Computed values

When the band of the O-H stretch of weakly hydrogen-bonded OH bonded to Si (one mode per cell) at the reacting site before the step O-SiMe3* + MgCp2 → O-Mg(C5H5)* + Si(C5H5)Me3 (earlier: SiMe3(NMe2) binds at O-H and loses NMe2 as HNMe2) on (101)-oriented alpha-cristobalite SiO2 with 4.9 Q3 Si-OH surface sites per nm² (computational cell 1.6 nm² in area) is calculated with DFT-PBEsol (remark: such values missed their lab check in r2SCAN+rVV10), the harmonic wavenumber is 3601 cm-1.

We ran transition-state theory with Eckart tunneling on r²SCAN-D4//ωB97X-D3(BJ) on the abstraction reaction (EtCp)Ir(CO)2 + CH3 -> Ir(cyclo[C(CHCH3)CHCHCHCH])(CO)2 + CH4 (gas phase) (remark: not checked against measurements) and found that its log10 of the rate constant in cm³ molecule⁻¹ s⁻¹ (100 °C, high-pressure limit) is -15.7, its log10 of the rate constant in cm³ molecule⁻¹ s⁻¹ (200 °C, high-pressure limit) is -15.2, its log10 of the rate constant in cm³ molecule⁻¹ s⁻¹ (300 °C, high-pressure limit) is -14.9 and its log10 of the rate constant in cm³ molecule⁻¹ s⁻¹ (400 °C, high-pressure limit) is -14.6.

We ran PBEsol (partly with r²SCAN force constants) + T-matrix and Boltzmann transport on N at the O position in ZnInGaO4 [No. 160] (ordered configuration, O site (3 Ga, 1 Zn neighbors), charge state q = 0, 1 unpaired e⁻, n_def = 1 × 10²⁰ cm⁻³) (remark: the same calculation in r2SCAN missed its lab check; leaves out scattering by the defect's spin or reorientation; the real, disordered material conducts heat much less well) and found that its mean phonon-defect scattering rate from the force-constant change alone (1.5 THz) is 0.40 ns⁻¹ and its mean phonon-defect scattering rate from the force-constant change alone (3 THz) is 15 ns⁻¹.

When brittle cleavage along a (111) sheet of Si solutes occupying Co lattice sites in CoSi2 [No. 225] (fluorite-type structure, 2.05 Si per nm² or 1 per 4 primitive cells of the plane, neutral cell, cut between atomic planes 1.53 Å apart, with Si outermost on both sides, with Si in the crystal before cleaving) is calculated with DFT-r2SCAN, the Bader charge of Si is -0.81 e, the shortest Si-Si distance is 2.456 Å and the expansion normal to the sheet is 0.10 Å.

We ran DFT-r2SCAN on cleavage on the (11-20) plane of Ti2AlC [P63/mmc] (MAX-phase structure) (remark: this method missed its lab check; may depend on the slab's thickness; r2SCAN probably overstates the clean faces' magnetism; leaves out plastic flow and lattice trapping) and found that its Griffith mode-I fracture toughness (lowest over the crack front's directions) is 1.23 MPa m^0.5 and its Griffith mode-I fracture toughness (highest over the crack front's directions) is 1.25 MPa m^0.5.

We ran PBEsol on rescaled r²SCAN geometries on chlorine trapped by the titanium vacancy in TiSi2 [No. 63] (Cl neighboring 8 Si, incl. Ti vacancy formation, μ_Cl from Cl2(g), μ_Ti from pure Ti) (remark: not checked against measurements) and found that its solution energy (without zero-point energy) is 5.47 eV and its solution energy (with zero-point energy from r2SCAN) is 5.49 eV.

When hydrolysis of the Ti-O bond of TiF3-OSi(OH)3 under acidic conditions with H3O⁺ in aqueous solution (cluster model of a silicate of Ti) (hydrolysis reaction, 3 additional explicit waters, etchant concentration 1 mol/L) is calculated with B3LYP-D4/C-PCM (remark: this method missed its lab check; the metal has fewer neighbors than in many solids, so may react far more easily than its film; the metal may hold too few waters; ωB97M-V's barriers on metals are below measured ones; forms with a further bridge, which can be much lower, were left out), the Gibbs energy rise at 25 °C (between the two points that set ωB97M-V's barrier) is 45.2 kJ/mol.

We ran DFT-HSE06 on the C interstitial near the SiO2/4H-SiC(1-100) interface (in a-SiO2, 1.0 Å from interface 1, nearest neighbours 1 C + 1 O (q = +2) and 1 O (q = -2)) (remark: one site in one model; includes a wider rearrangement of the stack; its rebonding leaves an atom further out short of a bond; this method missed its lab check) and found that its transition level above valence band of 4H-SiC (+1/0) is 1.50 eV, its transition level below conduction band of 4H-SiC (+1/0) is 1.63 eV, its transition level above valence band of amorphous SiO2 (+1/0) is 3.68 eV, its transition level below conduction band of amorphous SiO2 (+1/0) is 3.79 eV, its transition level above valence band of 4H-SiC (0/-1) is 2.77 eV and its transition level below conduction band of 4H-SiC (0/-1) is 0.36 eV.

We ran PBEsol + Landauer transport on the N-terminated rock-salt TaN(111) / hcp Ru(0001) junction (stacking from bottom to top, 3:4 coincidence cell, strain ≤ 0.2%, close-packed rows rotated by 30° from one crystal to the next) (remark: the same calculation in r2SCAN missed its lab check on sharp joins of pure metals; an idealized interface; a layer is distorted or partly rebuilt) and found that its specific resistance is 5.48 fΩ m², its mean electron reflection probability (incident from the lower TaN) is 90.2 %, its mean electron reflection probability (incident from the upper Ru) is 90.2 % and its Landauer conductance per area is 0.1645 ×10¹⁵ S/m².

We ran HSE06 (partly with r²SCAN force constants) + T-matrix and Boltzmann transport on As at the N position in hexagonal InN (charge state 0, defect concentration 1×10²⁰ cm⁻³, T = 300 K, within the RTA) (remark: the same calculation in r2SCAN missed its lab check) and found that its phonon frequency (below which 50% of the heat is carried) is 2.3 THz and its phonon mean free path (below which 50% of the heat is carried) is 200 nm.

When N substituting for C at the 90° C-core basal Shockley partial in SiC [No. 186] (4H polytype, Burgers vector 1/3⟨1-100⟩, line along ⟨11-20⟩, glide plane (0001), core structure: glide set, with the single-period reconstruction, one defect per 12.3 Å of line) is calculated with DFT-r2SCAN (remark: this method missed its lab check in Si; the clean core has a lower form, which was corrected for), the binding energy to the dislocation (positive if they attract, Fermi level 0.51 eV above the valence band) is 0.53 eV and the binding energy to the dislocation (positive if they attract, Fermi level 2.07 eV above the valence band) is 2.20 eV.

We ran DFT-r2SCAN on polar orthorhombic (Pca21) Hf0.5Zr0.5O2 with Sc on 3.12% of the cation sites and H on 1.56% of the anion sites (zero stress, one Zr16Hf15ScO63H SQS supercell, coherent switching, oxygen moving across the cation planes, Pbcm pathway) (remark: not checked against measurements) and found that its switching barrier is 156.4 meV per formula unit, its energy of the reversed state relative to the start, with the dopants left in place is 0.7 meV per formula unit and its spontaneous polarization (half the charge switched along c) is 67.8 μC/cm².

When a Si dangling bond (backed by three O) with added Cl near the interface of SiO2 on Si0.75Ge0.25(001) strained to Si (d_int = 3.6 Å (in a-SiO2, from interface #2)) is calculated with DFT-HSE06 (remark: one site in one model; the site was built around H, so may be tight; a lower structure may be missing; not checked against measurements), the binding energy (positive if bound) relative to a free Cl atom (charge 0 before and after) is 4.92 eV, the binding energy (positive if bound) relative to a free Cl atom (Fermi level at the VBM of Si0.75Ge0.25) is 4.92 eV, the binding energy (positive if bound) relative to a free Cl atom (Fermi level at mid-gap of Si0.75Ge0.25) is 4.92 eV and the binding energy (positive if bound) relative to a free Cl atom (Fermi level at the CBM of Si0.75Ge0.25) is 4.92 eV.

We ran RPBE on an individual Fe adatom on the (110) face of iron and found that its distance to the nearest Fe atom (at its lowest site) is 2.34 Å, its height above the clean surface's outermost atom (at its lowest site) is 1.75 Å, its Bader charge (at its lowest site) is 0.11 e and its magnitude of its Hirshfeld spin moment (at its lowest site) is 3.24 μB.

We ran DD-r²SCAN on Y on Hf's site next to interstitial H in monoclinic HfO2 [P21/c] (in its lowest form at each charge) (remark: the supercell may bias an open shell's anisotropy; not checked against measurements) and found that its slope of the formation energy with tensile biaxial strain in the (001) plane (charge +1, Fermi level at the valence band top) is -186 meV/% and its slope of the formation energy with tensile strain under uniaxial stress along [100] (charge +1, Fermi level at the valence band top) is -32 meV/%.

When a cluster of 3 Bi atoms on the bare RuO2(110) surface (no chemical reaction with the support) is calculated with r²SCAN+rVV10 (remark: this method missed its lab check; the slab's magnetism may be an artefact), the energy of the heaped or upright form less the flat-lying form is 1.09 eV.

When the wurtzite polymorph of Zn0.67Mg0.33O with Se substituting for 2.08 of every 100 anions (zero stress, single Zn32Mg16O47Se SQS, lowest-energy unconstrained switching path found, 48 f.u. reversed) is calculated with DFT-PBEsol (remark: not checked against measurements), the switching barrier is 55.6 meV per formula unit.

When the reaction Sc(Me-amd)Cp2* → ScCp2* + Me-amd* on Sc/Si-terminated ScSi(010) (axes c < a < b) (Me-amd: N,N'-dimethylacetamidinate) is calculated with RPBE//rev-vdW-DF2, the energy of the transition state relative to the gas-phase reactant is 0.59 eV.

We ran DLPNO-CCSD(T)/CBS//B3LYP-D4 plus ωB97M-V/SMD solvation on the solution reaction HCl + TiF3(OSi(OH)3) → Si(OH)4 + TiF3Cl (solvent: water) (solutes in molecular (undissociated) form, 1 M in pure water, implicit solvation only) (remark: checked against only a few measurements) and found that its Gibbs energy of reaction at 25 °C is -3.1 kJ/mol.

When a Ga atom (bonded to 4 O; 2.71 Å from the defect) at interstitial H (charge +1; as a hydroxyl; nearest metals Ga at 2.4 Å, Zn at 2.4 Å, Ga at 2.7 Å, Ga at 2.7 Å and Zn at 2.9 Å) in a-Ga-Zn-O (cation ratio Ga:Zn = 1:1) is calculated with HSE06 on r²SCAN geometries (remark: such values missed their lab check; a learned potential made the glass; includes a lasting rearrangement of the glass), the quadrupole coupling C_Q of ⁷¹Ga is 14.0 MHz.

When O vacancy with added N near the amorphous Al2O3/amorphous InGa3Zn2O8 interface (d_int = 5.2 Å (in a-Al2O3, from interface #1)) is calculated with TASK (remark: one site in one model; the defect moves or rebonds away from this site; includes a wider rearrangement of the stack; the same calculation in HSE06 missed its lab check), the transition level above valence band of amorphous InGa3Zn2O8 (+5/+3) is 0.53 eV.

When a C atom (in C9H17HfN2; bonded to 3 H and N; C-N 1.41 Å) of reacted HfCp(NMe2)3 (split into C9H17HfN2 (on O) and C2H6N (on Sn)) on clean rutile SnO2(110) (adsorbed at a surface density of 0.78 × 10¹⁴ per cm²) is calculated with r²SCAN+rVV10 (remark: other products may be lower), the shortest bond length C-H is 1.09 Å, the longest bond length C-H is 1.15 Å and the height above the adsorbate-free surface's top heavy atom is 1.7 Å.

When 1.4×10²¹ cm⁻³ Cd-doped GaAlAs2 (P-4m2 host, Ga-site dopant fraction 12.5%) (ordered alloy, periodically repeated neutral dopants, lattice constants fixed at the undoped r2SCAN values, no SOC) is calculated with DFT-r2SCAN (remark: the same calculation in HSE06 missed its lab check), the calculated change in the band gap (undoped host with as many holes in jellium) is 0.026 eV, the rise of the absorption edge (undoped host with as many holes in jellium) is 0.409 eV, the optical effective mass (undoped host with as many holes in jellium) is 0.514 m_e and the unscreened plasma energy (undoped host with as many holes in jellium) is 1.92 eV.

We ran DFT-HSE06 on a defect pair of a substitutional Se dopant and a substitutional Te dopant in diamond cubic Si [No. 227] (charge +1, spin 1/2, about C3v symmetry, nucleus: Se with 3 Si at 2.41 to 2.42 Å, part of the defect, 2.41 Å from the atom with the most spin) (remark: probably depends on the cell's size; sensitive to the k-mesh; the isotropic part lacks core polarization; in a test radical the isotropic part was over 25% off the all-electron value) and found that its isotropic ⁷⁷Se hyperfine coupling a is 877 MHz and its axial ⁷⁷Se hyperfine coupling b (A∥ = a + 2b) is 17.1 MHz.

We ran DFT-r2SCAN on a defect pair of Mg at the Sc position and N at the O position in cubic Sc2O3 [No. 206] (charge +3, C1 symmetry, atom: the defect's Mg, with 5 O as neighbours) and found that its on-site force constant (stiffest axis, with all other atoms held) is 13.2 eV/Å², its on-site force constant (middle axis, with all other atoms held) is 12.2 eV/Å² and its on-site force constant (softest axis, with all other atoms held) is 9.07 eV/Å².

When the gas-phase dissociation Cu(nacnac)(CNMe) → Cu(CNMe) + nacnac (CNMe: methyl isocyanide, nacnac: N,N'-dimethyl-2,4-pentanediiminato) is calculated with ωB97M-V//ωB97X-D3(BJ) (remark: not checked against measurements), the bond dissociation energy at 0 K is 4.21 eV.

We ran ωB97X-D3(BJ) on the gas-phase reaction Ru(dmbd)(CO)2 + Si(CH3)(OSiH3)3 → Ru(Si(OSiH3)3)(dmbd)(CH3)(CO)2 (second reactant: a molecular model of a methyl; surface modeled: a low-k organosilicate; dmbd: 2,3-dimethylbutadiene) and found that its activation entropy at 298 K and 1 bar (from separated reactants, singlet path) is -239.3 J/(mol K) and its zero-point contribution to the activation enthalpy (from separated reactants, singlet path) is 7.9 kJ/mol.

When Ru at the Cd position in zinc-blende CdTe [No. 216] is calculated with r²SCAN+rVV10 (remark: the spin is unsure), the unpaired electrons (charge +2) is 0.0, the unpaired electrons (charge +1) is 1, the unpaired electrons (charge 0) is 2, the unpaired electrons (charge -1) is 3, the local moment on the Ru atom (charge +1, in its PAW sphere) is 0.71 μB and the local moment on the Ru atom (charge 0, in its PAW sphere) is 1.48 μB.

We ran DFT-HSE06 on C on O's site next to interstitial H in HfZrO4 [Pc] (on the O site with 1 Hf + 2 Zr neighbours at a mean 2.11 Å, net spin 0 μB at charge +1 and 1 μB at charge 0) (remark: one charge is never the lowest (negative U)) and found that its mass-weighted displacement ΔQ between the charge states (+1/0) is 4.64 amu^½ Å and its largest displacement of an atom between the charge states (+1/0) is 0.69 Å.

We ran HISS on C on B's site in h-BN [P63/mmc] (net spin 0 μB at charge +1 and 1 μB at charge 0) (remark: this method missed its lab check) and found that its transition level above valence band (+1/0) is 4.04 eV and its transition level below conduction band (+1/0) is 2.22 eV.

When the O self-interstitial in monoclinic ZrO2 (spin-polarized, total moment 1 μB at charge state +1 and 0 μB at charge state 0) is calculated with HISS (remark: one charge is never the lowest (negative U); such values missed their lab check), the vertical emission energy if radiative (electron capture at charge +1) is 2.83 eV.

When an As atom (bonded to 1 Al at 2.43 Å and 3 Ga at 2.45 to 2.48 Å; 4.1 Å from the defect's centre; 4.9 Å into the Al0.25Ga0.75As from the interface) at Ga on As's site (charge -1; spin moment 1 μB; 4.9 Å into the Al0.25Ga0.75As from the interface) in a stack of pseudomorphic Al0.25Ga0.75As layer on a GaAs(001) substrate is calculated with HSE06 ΔSCF (remark: atoms' shifts narrowly missed their lab check; one small model of the interface; the alloy is an ordered stand-in; the mean of any spin-split line; not converged with the cell's size; includes this model's interface dipole), the core-level As 3d binding-energy shift (relative to the mean line inside the GaAs without the defect) is -0.42 eV.